Computed values

r2SCAN predicts that tetragonal SrMnAuP [#129] has an absolute value of the spin moment μ<sub>S</sub> at the Mn site (SOC included) of 3.60 Bohr magnetons.

r2SCAN gives cubic Rb<sub>2</sub>PbPdF<sub>6</sub> [#225] an absolute value of the spin moment μ<sub>S</sub> at the Pd site (SOC included) of 1.36 Bohr magnetons.